rock-salt MgO with 2 Be for Mg in 16 formula units, lowest arrangement found, stress-free, space group Cc, pseudocubic axes a ≤ b ≤ c, single domain at 0 K and fixed strain
functional: DFT (LDA)
remark: not checked against measurements; r2SCAN+rVV10 misses the rise in permittivity seen in real (Be,Mg)O films
permittivity between fields of ±1 MV/cm (along b): 9.93
polarization induced by 1 MV/cm (along b): 0.79 μC/cm²
energy density stored at 1 MV/cm (along b): 0.40 J/cm³

MeNH2 adsorbed on bare α-Al2O3(0001), intact molecule, surface coverage 0.73 nm^-2
functional: r²SCAN+rVV10
net Bader charge on the adsorbate: 0.04 e
vacuum level shift on adsorption: -0.78 eV

SiBCN (amorphous, 8 at% H, model formula Si<sub>28</sub>B<sub>24</sub>N<sub>54</sub>C<sub>8</sub>H<sub>10</sub>), reaction Si-C + H2O → Si-OH + H-C of one molecule with one Si-C bond, molecule-free starting structure, one bond selected as typical: 1.9 Å long, 2 N and 2 C on the Si to be attacked, 2 B and 2 Si on the outgoing C, whose other bonds lie at 95°, 115° and 130° to it
functional: r²SCAN+rVV10
remark: the glass is a bond-switching model
Bader charge of the attacked Si: 2.88 e
Bader charge of the leaving C: -2.61 e

gas-phase ion-pair formation e⁻ + SiMe2I2 → SiMe2I⁺ + I⁻ + e⁻
functional: ωB97M-V//ωB97X-D3(BJ)
remark: not checked against measurements
thermochemical threshold energy at 0 K: 6.89 eV